monoclinic zirconia (P2₁/c), Sr_{Zr}–Al_{Zr} pair
functional: HSE06
remark: the host may rearrange around Al_Zr–Sr_Zr(-1)
metastable charge-state transition level (−1/−2) referenced to the VBM: 2.11 eV
metastable charge-state transition level (−1/−2) under the CBM: 3.09 eV